We ran r²SCAN on CoFeNi₆ (space group P4/mmm, tetragonal) and found that its ρ × λ (worst axis) is 8.34 ×10⁻¹⁶ Ω m² and its current spin polarisation P is 72 %.

When MgZn2Ga (space group Cmcm) is calculated with r²SCAN, the hyperbolic bandwidth is 0.00 eV and the ⟨ε_2^inter⟩ (800–2500 nm) is 46.

We ran r²SCAN on Ac₃Mg₂O₉V (space group P-3m1, trigonal) and found that its theoretical minimum direct energy gap is 1.51 eV and its theoretical band gap with SOC is 1.39 eV.

When F₆FeSr (space group P-1, triclinic) is calculated with r2SCAN+U, the magnetic polarization J is 0.46 T.

When Ir₇V (space group Fm-3m, cubic) is calculated with r²SCAN, the reflectivity at 450 nm is 72 %, the reflectivity at 550 nm is 71 %, the reflectivity at 633 nm is 71 % and the reflectivity at 650 nm is 71 %.

We ran r2SCAN+rVV10 on C₁₅H₁₈N₄ (space group P-1, triclinic) and found that its m_e* is 5.10 mₑ.

When BaWN3 (space group C2) is calculated with r²SCAN, the average Bader charge of Ba is 1.53 e, the average Bader charge of W is 2.35 e and the average Bader charge of N is -1.29 e.

When N₂S₂Sr₅ (space group C2/m, monoclinic) is calculated with r2SCAN+rVV10, the VB1–VB2 splitting is 0.13 eV.

We ran r²SCAN on CaCuLaNi (space group Amm2, orthorhombic) (remark: metallic, and in good metals electrons carry most of the heat) and found that its electronic thermal conductivity from the Wiedemann–Franz law at room temperature is 15 W/(m·K), its ratio of bulk to shear moduli (K/G) is 2.66, its longitudinal sound velocity is 3.61 km s⁻¹, its transverse acoustic velocity is 1.81 km s⁻¹, its Debye-averaged speed of sound is 2.03 km s⁻¹, its Debye temperature is 211 K and its minimum phonon thermal conductivity is 0.49 W/(m·K).

We ran r²SCAN on Cu₃Ni₂Y₂ (space group C2/m, monoclinic) and found that its elastic constant C44 is 54.8 GPa, its elastic constant C55 is 23.9 GPa, its elastic constant C66 is 35.8 GPa, its elastic constant C15 is -10.3 GPa, its elastic constant C25 is -3.3 GPa and its elastic constant C35 is -0.1 GPa.

When BaGaN (space group C2/m, monoclinic) is calculated with r²SCAN, the logarithmic volume derivative of the magnetic moment is 1.04 and the B is 46.8 GPa.

We ran r²SCAN on ordered Hf₀.₅Zr₀.₅N (space group R-3m, rhombohedral) and found that its per-atom electron population of the occupied Hf(5d) states is 2.3, its occupied Hf 5d band center relative to the Fermi level is -4.93 eV, its per-atom electron population of the occupied Zr(4d) states is 2.5, its occupied Zr 4d band center relative to the Fermi level is -4.09 eV, its per-atom electron population of the occupied N(2p) states is 4.1 and its occupied N 2p band center relative to the Fermi level is -5.62 eV.

When CsRbCa2Sb2 (space group P4mm) is calculated with r2SCAN+rVV10, the principal component of the electric field gradient at the cesium site is -0.35 ×10²¹ V/m², the (V_xx − V_yy)/V_zz at the Cs site is 0.00, the modulus of the cesium nuclear quadrupole coupling e²Qq/h is 0.029 MHz, the highest nuclear quadrupole resonance frequency of cesium is 0.006 MHz, the principal component of the electric field gradient at the rubidium site is -0.47 ×10²¹ V/m² and the (V_xx − V_yy)/V_zz at the Rb site is 0.00.

When Co₂CrFe₃O₂₄P₆ (space group R3, rhombohedral) is calculated with r2SCAN+U shifted to the HSE06 gap, the static index of refraction (electronic only) is 2.53, the high-frequency dielectric constant ε_∞ is 6.38, the n(589 nm) is 1.35, the birefringence in the long-wavelength limit is 0.445, the birefringence Δn at 589 nm is 0.301 and the direct optical absorption onset E_onset at 1 μm⁻¹ is 0.89 eV.

When strontium magnesium tungstate (space group I4/m, tetragonal) is calculated with r²SCAN, the VB1–VB2 splitting is 0.00 eV.

We ran r2SCAN+U+rVV10 on RbCaCoCl5 (space group C2/c) and found that its m_e* is 17.00 mₑ.